| Compound | Symmetry | System | Method | Lowest ω_opt(Γ) (< 0 if imaginary) [1/cm] |
|---|---|---|---|---|
| CuPS3 | P4_2/mnm, No. 136 | +3.6% uniaxial strain along [001] | DFT-PBEsol | 39.16 |